According to r2SCAN meta-GGA, triclinic Cr5InS8 in P1 has an elastic constant (C44) of 39.3 GPa, an elastic constant (C55) of 46.2 GPa, an elastic constant (C66) of 33.5 GPa, an elastic constant (C14) of -8.1 GPa, an elastic constant (C15) of -0.7 GPa and an elastic constant (C16) of 1.2 GPa. At the r2SCAN meta-GGA level, hexagonal GaAgV4C2 in P-6m2 shows an elastic constant (C11) of 345 GPa, an elastic constant (C12) of 87.9 GPa, an elastic constant (C13) of 104 GPa, an elastic constant (C33) of 301 GPa and an elastic constant (C44) of 71.5 GPa. According to r2SCAN+rVV10, monoclinic N2O4 in P2_1/c has an elastic constant (C11) of 29.3 GPa, an elastic constant (C12) of 3.7 GPa, an elastic constant (C13) of 6.9 GPa, an elastic constant (C22) of 20.4 GPa, an elastic constant (C23) of 13.1 GPa and an elastic constant (C33) of 22.9 GPa. According to r2SCAN meta-GGA, monoclinic Sn2Au2PtGe2 in C2/m has an elastic constant (C11) of 146 GPa, an elastic constant (C12) of 60.4 GPa, an elastic constant (C13) of 65.3 GPa, an elastic constant (C22) of 135 GPa, an elastic constant (C23) of 84.8 GPa and an elastic constant (C33) of 141 GPa. At the r2SCAN meta-GGA level, orthorhombic InCo2La2 in Cmmm shows an elastic constant (C44) of 26.9 GPa, an elastic constant (C55) of 34.9 GPa and an elastic constant (C66) of 39.3 GPa. According to r2SCAN meta-GGA, orthorhombic Al5Ni3Zr2 in Cmc2_1 has an elastic constant (C44) of 46.6 GPa, an elastic constant (C55) of 90.3 GPa and an elastic constant (C66) of 85.7 GPa. At the r2SCAN meta-GGA level, orthorhombic Mo5V6Ge in Immm shows an elastic constant (C44) of 75.8 GPa, an elastic constant (C55) of 103 GPa and an elastic constant (C66) of 66.5 GPa. At the r2SCAN meta-GGA level, tetragonal Pt2La3B2N3 in I4/mmm shows an elastic constant (C11) of 252 GPa, an elastic constant (C12) of 144 GPa, an elastic constant (C13) of 95.9 GPa, an elastic constant (C33) of 326 GPa, an elastic constant (C44) of 73.9 GPa and an elastic constant (C66) of 126 GPa.